DFT results

When LuBiO3 in C2/c is calculated with r2SCAN, the mean electron mass is 0.64 m_e. We ran r2SCAN on Sc5Rh4Ag in P4/mmm and found that its permittivity at 633 nm (ε1) is -5.9 and its permittivity at 633 nm (ε2) is 9.1. We ran r²SCAN shifted to the HSE06 gap on Li14Mn2S9 in P-3 and found that its onset of direct absorption at 1 per μm is 4.14 eV, its calculated onset above band gap is 0.31 eV, its onset of direct absorption at 10 per μm is 5.28 eV, its direct absorption at 589 nm is 0.00 per μm and its efficiency of an ideal solar cell 0.5 μm thick by direct absorption is 0.0 %. We ran r2SCAN on Au2F5 in P-1 and found that its hole mass (at 11° from c) is 1.2 m_e, its hole mass (at 22° from the normal to the bc plane) is 3.4 m_e and its hole mass (at 11° from [110]) is 6.6 m_e. We ran HSE06 on K₃Ba₂PaS₆ in C2/m and found that its calculated least direct gap is 3.34 eV, its calculated band gap with spin-orbit coupling is 3.25 eV and its calculated least direct gap with spin-orbit coupling is 3.25 eV. When Ba₂RuCuN in P4/mmm is calculated with r²SCAN+rVV10, the absorption of a small sphere in water (400 to 700 nm) is 27 μm²/μm³ and the absorption of a small sphere in water (700 to 1350 nm) is 6.3 μm²/μm³. When Y₂RhAs in Amm2 is calculated with r2SCAN, the reflectance (450 nm) is 47 %, the reflectance (550 nm) is 46 %, the reflectance (633 nm) is 46 % and the reflectance (650 nm) is 46 %. We ran HSE06 on C9H11AlO2S in P-1 and found that its calculated band gap is 4.94 eV. We ran r2SCAN on Sr6ZnOs2O12 in C2/m and found that its energy of formation is -2.41 eV/atom. We ran r2SCAN on MoNi₁₄Rh in Amm2 and found that its volume is 11.1 Å³/atom. We ran r²SCAN+U on CrCmO4 in I4122 and found that its electron density of states mass is 5.6 m_e, its effective density of conduction states at 300 K is 3.3e+20 per cm³, its distance to the next conduction band of its spin is 0.10 eV, its distance to the conduction bottom of the other spin is 0.75 eV, its hole mass is 4.4 m_e and its hole density of states mass is 8.2 m_e. We ran r²SCAN+rVV10 on Na₃BiPu₂Te₆ in C2/m and found that its electrons per atom (filled shells, Te 5s) is 1.7, its band centre from the valence band top (filled shells, Te 5s) is -10.33 eV, its electrons per atom (filled shells, Te 5p) is 4.6 and its band centre from the valence band top (filled shells, Te 5p) is -1.87 eV. When MgRh₃Ir₂ in C2/m is calculated with r2SCAN, the mean Bader basin volume (Mg) is 5.0 Å³, the mean Bader basin volume (Rh) is 15.9 Å³ and the mean Bader basin volume (Ir) is 16.1 Å³. When SrPt₂SnSb in P2₁/m is calculated with r2SCAN, the electrons per atom (filled shells, Pt 5d) is 9.2, the band centre from the Fermi level (filled shells, Pt 5d) is -3.55 eV, the electrons per atom (filled shells, Sn 5s) is 1.5, the band centre from the Fermi level (filled shells, Sn 5s) is -7.85 eV, the electrons per atom (filled shells, Sn 5p) is 2.9 and the band centre from the Fermi level (filled shells, Sn 5p) is -3.38 eV. We ran r2SCAN on TlMnTc₂O₈ in C2/m and found that its nearest neighbours (Tc–O) is 1.72 Å, its nearest neighbours (Mn–O) is 2.02 Å and its nearest neighbours (Tl–O) is 2.87 Å. When Na2GaBS4 in I-4 is calculated with r2SCAN, the volume is 19.6 Å³/atom. We ran r2SCAN on Fr₂RbYF₆ in Fm3̄m and found that its electron density of states mass is 0.43 m_e, its effective density of conduction states at 300 K is 7e+18 per cm³, its distance to the next conduction band is 1.70 eV, its hole mass is 8.0 m_e, its hole density of states mass is 39 m_e and its effective density of valence states at 300 K is 6.1e+21 per cm³. When CuSi₆₄ in R3̄m is calculated with r2SCAN, the mean Bader basin volume (Cu) is 13.5 Å³ and the mean Bader basin volume (Si) is 20.1 Å³. We ran r2SCAN on CoRh2Zn in Fm-3m and found that its volume is 13.2 Å³/atom. We ran r2SCAN on the Mössbauer signal from 193Ir nuclei in Sc₂IrZn in P4/mmm and found that its isomer shift against Ir metal (Ir) is 1.33 mm/s. When Na₂InCrF₈ in Cmmm is calculated with r²SCAN+U shifted to the HSE06 gap, the onset of direct absorption at 1 per μm is 7.42 eV, the calculated onset above band gap is 2.18 eV, the onset of direct absorption at 10 per μm is 7.81 eV, the direct absorption at 589 nm is 0.00 per μm and the efficiency of an ideal solar cell 0.5 μm thick by direct absorption is 0.0 %. When VOF3 in Pc is calculated with r²SCAN+rVV10, the hole density of states mass is 17 m_e, the effective density of valence states at 300 K is 1.8e+21 per cm³ and the distance to the next valence band is 0.04 eV. We ran r²SCAN shifted to the HSE06 gap with spin–orbit coupling on SbAsTe₃ in C2/m and found that its calculated onset above band gap is 0.12 eV, its onset of direct absorption at 10 per μm is 0.92 eV, its direct absorption at 589 nm is 82 per μm and its efficiency of an ideal solar cell 0.5 μm thick by direct absorption is 8.8 %. We ran r²SCAN+rVV10 on BaH₂Br₄ in Fdd2 and found that its energy of formation is -1.19 eV/atom. We ran r²SCAN shifted to the HSE06 gap with spin–orbit coupling on AuInI₄ in I4̄ and found that its refractive index at 589 nm (across c) is 2.55 and its refractive index at 589 nm (along c) is 2.58. When Rb4KH5 in Immm is calculated with HSE06, the calculated band gap is 3.97 eV. When Cs₂TlSb₂Cl₉ in P3̄m1 is calculated with r²SCAN+rVV10, the field gradient Vzz (Sb) is -4.47 ×10²¹ V/m², the field gradient's asymmetry (Sb) is 0.00, the quadrupole coupling size (Sb) is 58.7 MHz and the highest NQR line (Sb) is 17.6 MHz. We ran r2SCAN on Fe₂PdPt in Cmmm and found that its states at the Fermi level is 0.59 per eV per atom. When Ti₆VSb₂ in P6̄2m is calculated with r2SCAN, the mean Bader charge (Ti) is 0.91 e, the mean Bader charge (V) is -1.86 e and the mean Bader charge (Sb) is -1.79 e. We ran r2SCAN on Ca₂InSnN in P4/mmm and found that its field gradient Vzz (Ca) is -7.91 ×10²¹ V/m², its field gradient's asymmetry (Ca) is 0.06, its quadrupole coupling size (Ca) is 7.80 MHz, its highest NQR line (Ca) is 1.67 MHz, its field gradient Vzz (In) is -9.40 ×10²¹ V/m² and its field gradient's asymmetry (In) is 0.00. When RbMoBr₆ in C2/c is calculated with r²SCAN+U+rVV10, the net moment is 0.12 μB/atom. We ran r2SCAN on ScFeCo in Imma and found that its log moment slope with log volume is 0.89 and its hydrostatic bulk modulus is 129 GPa.